DFT results

| crystal | case | functional | remark | internuclear distance of the chlorine-niobium bond [Å] | vertical distance above the highest heavy atom of the adsorbate-free surface [Å] |
|---|---|---|---|---|---|
| clean Si-Co-Si trilayer-terminated CoSi₂(111) | Cl atom (in Cl3Nb; bonded to Nb) of reacted NbCl5 (split into Cl3Nb (on Co and Si) and 2 × Cl (on Si)), 0.91 nm⁻² coverage | r2SCAN+rVV10 | other products may be lower | 2.33 | 3.3 |